Calculations on V substituting for Mg (3-fold site) in Mg3BN3 [P63/mmc] (1 in 24) with r2SCAN+rVV10 (remark: doubtful: the moment doesn't fit the electron count, so bands are partly filled on this k-mesh) yield a net μ$_{spin}$ per cell of 2.875 μ_B and a maximum atom-resolved spin moment of 1.883 μ_B.

With HSE06, we obtain for Sr$_{2}$La$_{3}$ScSn$_{2}$O$_{12}$ [R3, No. 146] a mixing enthalpy with respect to R3 SrLa$_{2}$SnO$_{6}$ and R3 SrSc$_{2}$SnO$_{6}$ of -23.16 meV/atom.

With r2SCAN, we obtain for the (1 0 0) facet of NaAg$_{2}$AsO$_{4}$ [I$\bar{4}$2m, No. 121] (slab thickness = 12.3 Å) an ionisation energy of 5.86 eV.

Calculations on LaYO$_{2}$Te [I4mm, No. 107] with SevenNet-l3i5 (machine-learned potential) yield a c$_{44}$ of 11.38 GPa, an isotropic Poisson ratio (VRH) of 0.328, a longitudinal wave velocity of the polycrystalline aggregate of 3.999 km s⁻¹, an aggregate shear-wave velocity V$_{S}$ of 2.024 km s⁻¹ and a Debye temperature from elastic constants of 244.4 K.